DFT results

r²SCAN predicts that GaLi2Te4Y in I-4, No. 82 has a calculated density of 4.206 g/cm3, an average nearest-neighbor distance ⟨dNN⟩ of 2.720 angstrom, an a of 6.497 angstrom, a lattice constant c of 12.78 angstrom and an average of the 4 shortest interatomic distances from the Y site of 2.951 angstrom.

r²SCAN gives Ti3Pt2CoAl3 in P-62m a calculated density of 8.266 g/cm3, an average nearest-neighbor distance ⟨dNN⟩ of 2.547 angstrom, an a of 6.967 angstrom, a lattice constant c of 3.219 angstrom and an average of the 11 shortest interatomic distances from the Pt site of 2.775 angstrom.

r²SCAN gives NiAl in P213 a calculated density of 5.938 g/cm3, an average nearest-neighbor distance ⟨dNN⟩ of 2.389 angstrom, an a of 4.576 angstrom and an average of the 7 shortest interatomic distances from the Al site of 2.452 angstrom. In experiments on NiAl (Pm-3m), the density is 5.86 g/cm³.

r²SCAN predicts that wurtzite AlP in P63mc has a calculated density of 2.340 g/cm3, an average nearest-neighbor distance ⟨dNN⟩ of 2.370 angstrom, an a of 3.867 angstrom, a lattice constant c of 6.353 angstrom and a shortest Al nearest-neighbor distance of 2.370 angstrom. Experiment gives AlP (cubic, F-43m) a density of 2.4 g/cm³ (300 K).

r²SCAN gives Au3AsSe4 in P-43m a calculated density of 9.083 g/cm3, an average nearest-neighbor distance ⟨dNN⟩ of 2.648 angstrom, an a of 5.641 angstrom and an average of the 4 shortest interatomic distances from the As site of 2.820 angstrom.

r²SCAN predicts that AuPd2Zn in P4/mmm has a calculated density of 12.94 g/cm3, an average nearest-neighbor distance ⟨dNN⟩ of 2.735 angstrom and an average of the 12 shortest interatomic distances from the Pd site of 2.792 angstrom.

r²SCAN predicts that Ag3CuHfZn in R3m, No. 160 has a calculated density of 10.36 g/cm3, an average nearest-neighbor distance ⟨dNN⟩ of 2.706 angstrom, an a of 5.321 angstrom, a lattice constant c of 12.37 angstrom and an average of the 6 shortest interatomic distances from the Ag site of 2.631 angstrom.

r²SCAN predicts that Au2InMgZn in P3m1, No. 156 has a calculated density of 10.21 g/cm3, an average nearest-neighbor distance ⟨dNN⟩ of 2.679 angstrom, an a of 4.547 angstrom, a lattice constant c of 5.437 angstrom and an average of the 11 shortest interatomic distances from the In site of 3.024 angstrom.

r²SCAN predicts that Zr2CrMn2Fe in C2/m (remark: doubtful) has a calculated density of 6.958 g/cm3, an average nearest-neighbor distance ⟨dNN⟩ of 2.671 angstrom, an a of 8.686 angstrom, a cell length b of 5.255 angstrom, a lattice constant c of 5.037 angstrom and a lattice parameter β (conventional cell) of 123.8 deg.

r²SCAN gives Au2LaP2Sr in P-3m1, No. 164 a calculated density of 8.265 g/cm3, an average nearest-neighbor distance ⟨dNN⟩ of 2.737 angstrom, an a of 4.296 angstrom, a lattice constant c of 8.579 angstrom and an average of the 3 shortest interatomic distances from the Au site of 2.482 angstrom.

GGA-PBEsol gives LaSe4Y in C2/m, No. 12 a calculated density of 5.477 g/cm3, an average nearest-neighbor distance ⟨dNN⟩ of 2.706 angstrom, an a of 17.05 angstrom, a cell length b of 4.663 angstrom, a lattice constant c of 9.322 angstrom and a lattice parameter β (conventional cell) of 117.2 deg.

r²SCAN gives AlAs4BIn2 in Amm2, No. 38 a calculated density of 5.118 g/cm3, an average nearest-neighbor distance ⟨dNN⟩ of 2.332 angstrom, an a of 3.989 angstrom, a cell length b of 7.972 angstrom, a lattice constant c of 11.57 angstrom and a mean distance between the As site and its first-shell neighbors of 2.354 angstrom.

r²SCAN predicts that K2Au2Se3S in Amm2 has a calculated density of 5.665 g/cm3, an average nearest-neighbor distance ⟨dNN⟩ of 2.683 angstrom, an a of 3.647 angstrom, a cell length b of 10.86 angstrom, a lattice constant c of 10.97 angstrom and an average of the 14 shortest interatomic distances from the K site of 3.599 angstrom.

r²SCAN predicts that AsGaN3Sc3 in P3m1, No. 156 has a calculated density of 4.136 g/cm3, an average nearest-neighbor distance ⟨dNN⟩ of 2.119 angstrom, an a of 3.573 angstrom, a lattice constant c of 11.67 angstrom and a mean distance between the Sc site and its first-shell neighbors of 2.126 angstrom.

r²SCAN gives BaSrBr2I2 in Imma a calculated density of 4.754 g/cm3, an average nearest-neighbor distance ⟨dNN⟩ of 3.279 angstrom, an a of 7.202 angstrom, a cell length b of 7.234 angstrom, a lattice constant c of 17.12 angstrom and an average distance d_avg from Ba to the 9 nearest atoms of 3.519 angstrom.

GGA-PBEsol gives HfNb2Ti3N6 in P312 a calculated density of 7.891 g/cm3, an average nearest-neighbor distance ⟨dNN⟩ of 2.166 angstrom, an a of 5.119 angstrom, a lattice constant c of 5.488 angstrom and an average of the 6 shortest interatomic distances from the Ti site of 2.169 angstrom.

r²SCAN gives CdInIr2 in P4/mmm, No. 123 a calculated density of 15.31 g/cm3, an average nearest-neighbor distance ⟨dNN⟩ of 2.771 angstrom, an a of 3.208 angstrom, a lattice constant c of 6.444 angstrom and an average of the 8 shortest interatomic distances from the Cd site of 2.806 angstrom.

r²SCAN gives TiHf2B6 in P6/mmm a calculated density of 9.158 g/cm3, an average nearest-neighbor distance ⟨dNN⟩ of 2.005 angstrom, an a of 5.369 angstrom, a lattice constant c of 3.411 angstrom and an average of the 12 shortest interatomic distances from the Ti site of 2.458 angstrom.

r²SCAN predicts that CoNiCuGa2 in P3m1 has a calculated density of 8.157 g/cm3, an average nearest-neighbor distance ⟨dNN⟩ of 2.380 angstrom, an a of 3.928 angstrom, a lattice constant c of 4.885 angstrom and a mean distance between the Ga site and its first-shell neighbors of 2.466 angstrom.

r²SCAN predicts that Ti3W5 in C2, No. 5 has a calculated density of 13.84 g/cm3, an average nearest-neighbor distance ⟨dNN⟩ of 2.691 angstrom, an a of 5.479 angstrom, a cell length b of 8.994 angstrom, a lattice constant c of 5.488 angstrom and a lattice parameter β (conventional cell) of 109.4 deg.

r²SCAN gives LaAlPAs in P-4m2 a calculated density of 3.894 g/cm3, an average nearest-neighbor distance ⟨dNN⟩ of 2.572 angstrom, an a of 4.220 angstrom, a lattice constant c of 13.02 angstrom and an average of the 4 shortest interatomic distances from the La site of 2.873 angstrom.

r²SCAN gives γ-AlNaO2 a calculated density of 2.739 g/cm3, an average nearest-neighbor distance ⟨dNN⟩ of 1.889 angstrom, an a of 5.308 angstrom, a lattice constant c of 7.055 angstrom and an average of the 4 shortest interatomic distances from the Na site of 2.332 angstrom. In experiments on AlNaO2 (β, Pna21), the density is 2.74 g/cm³.

GGA-PBEsol gives IrO12Sm6 in R-3, No. 148 (remark: doubtful) a calculated density of 8.163 g/cm3, an average nearest-neighbor distance ⟨dNN⟩ of 2.127 angstrom, an a of 9.833 angstrom, a lattice constant c of 9.376 angstrom and an average of the 7 shortest interatomic distances from the Sm site of 2.350 angstrom.

r²SCAN predicts that MgIrCu2 in P4/mmm has a calculated density of 10.74 g/cm3, an average nearest-neighbor distance ⟨dNN⟩ of 2.650 angstrom, an a of 3.781 angstrom, a lattice constant c of 3.715 angstrom and an average of the 12 shortest interatomic distances from the Ir site of 2.658 angstrom.